r2SCAN run on Ge vacancy near the interface between SiO2 and relaxed Si0.25Ge0.75(001), 9.0 angstroms inside the Si0.25Ge0.75 from interface 2, at a site with 3 Ge and 1 Si bonds (remark: one site in one model; one charge is only metastable; not converged with the cell's size; the same calculation in HSE06 missed its lab check) finished: E(-2/-3) − E_V, with E_V of Si0.25Ge0.75 = 0.65 eV, E(-3/-4) − E_V, with E_V of Si0.25Ge0.75 = 0.99 eV